crystal  symmetry  case  functional  remark  result
MoBr<sub>4</sub>  C2/m  -  HSE12s  -  calculated bandgap energy 0.00 eV
HfZrSnS6  R3  -  HSE12  -  calculated lowest direct bandgap 2.242 eV
TiTaW  P3m1  -  LDA  -  average DOS within approximately ±0.2 eV of the Fermi level 1.157 states/eV per atom; Fermi velocity averaged over the Fermi surface 3.253 10⁵ m/s
Ca<sub>2</sub>NiCu (11-20) surface  R3m  slab thickness = 6.1 Å  WC  -  calculated bandgap energy 0.00 eV
ScTiCu<sub>4</sub>GaAl  P4/mmm  Ni<sub>Cu</sub> center, 1 of 16 replaced  PET-OMat-S (machine-learned potential)  -  substitution energy E<sub>sub</sub> -0.59 eV
AgSbTe2  Fd-3m  (110) surface, 6.0 Å film  HSE06  -  ionization energy 4.50 eV
ScPt<sub>2</sub>In (110) surface  Fm-3m  slab thickness = 6.9 Å  PBEsol  doubtful  average DOS within approximately ±0.2 eV of the Fermi level 0.544 states/eV per atom
VSb3Se8  R-3m  sheet, 2 layers  v2-sregTM  -  work function 5.56 eV
Mg<sub>7</sub>Sc<sub>7</sub>P<sub>2</sub>Se<sub>12</sub>  P1  two widely spaced dopants  r2SCAN  doubtful: the reference from which the result counts may be unsound  binding energy E<sub>b</sub> of the defect pair (negative for attraction) 0.053 eV
Ti<sub>2</sub>CrRh (110) surface  P4/mmm  slab thickness = 4.2 Å  PBEsol  -  surface energy per unit area 2.46 J/m²
AuCoS<sub>2</sub>  P2/c  S<sub>Au</sub>[0] center, 32-atom supercell, referenced to the pure elements  SevenNet-0 (machine-learned potential)  -  energy of formation 0.63 eV
LaFeCoB<sub>2</sub> (100) surface  I-4m2  slab thickness = 7.3 Å  r2SCAN  -  average nearest-neighbor distance 2.108 angstrom; distance between the top and bottom atomic planes of the slab 5.616 angstrom; min. internuclear distance 1.895 angstrom
Cs<sub>6</sub>Li<sub>9</sub>SBr<sub>14</sub>  Cm  -  HISS  doubtful  calculated maximum gap around the Fermi energy 3.086 eV
Cr2Pd2C  R-3m  -  r2SCAN+rVV10  doubtful: it includes the strain energy of another functional's geometry  E<sub>f</sub> 0.01 eV atom⁻¹
KZnP (11-20) surface  P6<sub>3</sub>/mmc  slab thickness = 6.1 Å  HSE06  -  surface energy per unit area 0.57 J/m²
wolframite-type ZnWO<sub>4</sub>  -  Mo<sub>W</sub> center, 1 of 4 replaced  HISS  -  calculated maximum gap around the Fermi energy 4.981 eV; calculated occupied-unoccupied gap 4.981 eV
NaAgIn<sub>2</sub>Te<sub>4</sub>  I-4  Cd<sub>Ag</sub> center, 1 of 4 replaced  PBEsol  -  substitution energy E<sub>sub</sub> 0.10 eV
SnGe<sub>4</sub>Si  P1  Pb<sub>Sn</sub> center (next to 2 Ge and 2 Si), 1 of 4 replaced  optPBE-vdW  -  average DOS within approximately ±0.4 eV of the Fermi level 0.061 states/eV per atom
RuCu<sub>8</sub>Al<sub>3</sub>  P3m1  Al<sub>Cu</sub>[0] center (site 2 of 8), periodic cell with 36 atoms  r2SCAN  -  average nearest-neighbor outward relaxation at the defect site 0.028 angstrom; maximum host-atom displacement 0.357 angstrom
Sc3InO2  Pmmn  Cd substituting for In, 1 in 4  r2SCAN+D3(BJ)  -  substitution energy E<sub>sub</sub> 0.51 eV
Hf<sub>3</sub>Rh<sub>2</sub>PdGaAl<sub>2</sub> (010) surface  Amm2  slab thickness = 18.6 Å  r2SCAN+D3(BJ)-ATM+SOC  -  average DOS within approximately ±0.2 eV of the Fermi level 0.553 states/eV per atom
Ti<sub>2</sub>Rh  I4/mmm  -  LDA  -  average DOS within approximately ±0.4 eV of the Fermi level 0.673 states/eV per atom
NiGaAlO4  Imma  In substituting for Ga, 1 in 4  PBEsol  not the ground state  net magnetic moment of the simulation cell (spin only) 8 μB; largest single-site spin moment (m<sub>max</sub>) 1.550 μB
ordered Sc<sub>1.5</sub>Al<sub>1.5</sub>NO<sub>3</sub>  C2/m  V<sub>Sc</sub>[0] center (6-fold site), periodic cell with 28 atoms  evGW@r2SCAN  doubtful  calculated maximum gap around the Fermi energy 2.068 eV
LaNiAu<sub>2</sub> (010) surface  Cmcm  slab thickness = 14.6 Å  r2SCAN  -  average nearest-neighbor distance 2.700 angstrom; distance between the top and bottom atomic planes of the slab 13.21 angstrom; min. internuclear distance 2.584 angstrom
ordered Sn<sub>0.4</sub>Ge<sub>0.6</sub>Se<sub>0.2</sub>Te<sub>0.8</sub> (010) surface  Imm2  slab thickness = 12.0 Å  r2SCAN  -  calculated bandgap energy 0.15 eV
LiSrBi  P4/nmm  (100) surface, 4.8 Å film  PBEsol+D3  -  ionization energy 3.04 eV
InSnBi  I4mm  -  HSE06  doubtful: it includes the strain energy of another functional's geometry  E<sub>f</sub> 0.11 eV atom⁻¹
Y3AgIn3Ge2  P31m  neutral Ag interstitial, 27-atom cell  HSE06  -  average DOS within approximately ±0.4 eV of the Fermi level 0.355 states/eV per atom
TiGeO4  Cm  neutral O vacancy (site 7 of 8), 36-atom cell, from the pure elements  SevenNet-0 (machine-learned potential)  -  energy of formation 3.60 eV
Hf<sub>2</sub>WCr<sub>3</sub>  R-3m  Zr<sub>Hf</sub> center, 25% Zr substitution  PBEsol  -  average DOS within approximately ±0.4 eV of the Fermi level 0.683 states/eV per atom
Cu<sub>2</sub>GeTe<sub>3</sub>  Cm  Sn<sub>Ge</sub> center, 1 of 5 replaced  optPBE-vdW  -  average DOS within approximately ±0.4 eV of the Fermi level 0.239 states/eV per atom